Simulation summary

Task: estimate the PBEsol result for HfTa3Nb4 (space group P4/mmm, #123).
Answer: calculated band gap Eg 0.00 eV

Task: estimate the HSE06 result for B1 AlN (shear strain of +2.4% between the [110] and [001] directions).
Answer: calculated band gap Eg 5.78 eV
Experimentally, unstrained AlN (phase not stated) has a band gap of 6.2 eV (298 K, second group's measurement, ±0.1 eV, optical absorption).

Task: estimate the r2SCAN result for Ir7Cd (space group Fm-3m).
Answer: calculated band gap Eg 0.00 eV

Task: estimate the LDA result for SeO3 (space group P6_322, #182).
Answer: calculated band gap Eg 0.00 eV